crystal	space group	functional	result
GaCuLa2Se5	No. 36	HSE	calculated least direct gap 1.40 eV; calculated band gap with spin-orbit coupling 1.34 eV
TiSi2O6	No. 61	r²SCAN	electrons per atom (filled shells, Ti 3d) 2.0; band centre from the valence band top (filled shells, Ti 3d) -2.93 eV; electrons per atom (filled shells, Si 3p) 0.9; band centre from the valence band top (filled shells, Si 3p) -4.14 eV; electrons per atom (filled shells, O 2p) 5.1; band centre from the valence band top (filled shells, O 2p) -2.39 eV